{"formula": "bare Mo(110) vs. amorphous Si3N4 (4.3 nm⁻² NH2, 4.3 nm⁻² NH)", "case": "initial uptake of MoCl5 after the inhibitor trimethoxy(phenyl)silane (100 Pa; a layer with a one-molecule gap in each cell wherever it stays), at 10 Pa precursor", "xc": "transition-state theory on rev-vdW-DF2//r2SCAN+rVV10 (no better than guessing on published processes)", "remark": "this method missed its lab check on sticking probabilities; first steps on ideal surfaces, not a film's selectivity; one patch of a glass that a learned potential made; the limits are for a further step that takes 1 s or no time; the slab has a lower form; this approach missed its lab check on selectivity; uptake on Mo(110) may be too high; uptake on Si3N4 may be too high", "minimum log10 ratio of the uptake rate on Mo(110) to that on Si3N4 at 550 °C": 0.4, "upper estimate of log10 of the uptake rate on Mo(110) relative to Si3N4 at 550 °C": 1.4}